formula, symmetry, method, remark, total magnetic moment per atom [μ_B/atom]
monoclinic InSb3O6(PO4)2, "C2/m, No. 12", r²SCAN+rVV10, -, 0.0
tetragonal ScAsTe, "P4/nmm, No. 129", r²SCAN, -, 0.0
orthorhombic TiTaB2, "Cmcm, No. 63", r²SCAN, -, 0.0
tetragonal Cs2Cd6S7, "P42nm, No. 102", r²SCAN+rVV10, -, 0.0
orthorhombic CaNi2O3(O2), "Pmmn, No. 59", r²SCAN+U, -, 0.0
orthorhombic CuInTiS4, "Imma, No. 74", r²SCAN, -, 0.0
orthorhombic Nd2Se3 (neodymium(III) selenide), "Pnma, No. 62", HSE06+D3, 4f moments left out, 0.0
triclinic Ca5V3O13, "P-1, No. 2", r²SCAN+U, -, 0.0
monoclinic CaBeI4, "P21/c, No. 14", r²SCAN+rVV10, -, 0.0
Be2PoTe, P-4m2, HSE, -, 0.0
WTc4CoIr2, Amm2, r²SCAN, -, 0.0
hexagonal AgAuAl2O4, "P-6m2, No. 187", r²SCAN, -, 0.0
tetragonal SrZn12, "I4/mmm, No. 139", r²SCAN, -, 0.0
monoclinic Nb3Se8Br4, "C2/m, No. 12", r²SCAN+rVV10, -, 0.0
trigonal KSr2ThCu3Zn, "P3m1, No. 156", r²SCAN+rVV10, -, 0.0
tetragonal BaMn4FeGaAs2, "P4/mmm, No. 123", r²SCAN, -, 0.0
orthorhombic Co13Ni3, "Amm2, No. 38", r²SCAN, -, 1.6
orthorhombic BeAl7Ta16O48, "Cmmm, No. 65", r²SCAN, -, 0.0
rhombohedral CsLa2AgSe4, "R3m, No. 160", r²SCAN+rVV10, -, 0.0
tetragonal MnFe3Pd4, "P4mm, No. 99", r²SCAN, the magnetic order is undecided, 0.0
orthorhombic La5YO8(NO3)2, "Cmmm, No. 65", r²SCAN, -, 0.0
PaVO5, Pbcm, r²SCAN, -, 0.0
tetragonal Zn23Be8SnTe32, "P-42m, No. 111", HSEsol, -, 0.0
orthorhombic Mg3Co2Sc2O8, "Fmmm, No. 69", HSE, -, 0.0